Calculated properties

When HfCoNiIn (F-43m) is calculated with PBEsol+DMFT, the computed Eg is 0.00 eV.
When the (0 1 0) surface plane of Mg2Pt3Al (Cmmm) (6.2 Å slab) is calculated with DFT (PBEsol), the computed Eg is 0.00 eV.